First-principles data

Compound	Symmetry	Theory	Remark	Result
CrPb$_4$	Im$\bar{3}$m, No. 229	DFT-PBEsol	not the ground state	elastic tensor component C$_{44}$ 10.22 GPa; highest spin moment of any atom 3.222 Bohr magnetons; VRH Poisson's ratio 0.351; speed of sound (longitudinal, polycrystalline) 2.572 km s⁻¹; shear sound speed (polycrystalline) 1.233 km s⁻¹; Debye temperature from elastic constants 135.3 K
TiNi$_2$Si	Fm$\bar{3}$m, No. 225	r²SCAN+rVV10	-	theoretical E$_{gap}$ 0.00 eV
V2Mn	I4/mmm	DFT (r2SCAN)	-	unit cell dimension a 2.874 Å; lattice constant c 8.810 Å; mass density 7.157 g cm⁻³; avg. NN distance r$_{NN}$ 2.474 Å; shortest Mn nearest-neighbour distance 2.474 Å; longest Mn bond length in the first coordination shell 2.474 Å
calcium dioxide	Cmcm, No. 63	hybrid DFT (HSE06)	-	theoretical E$_{gap}$ 4.51 eV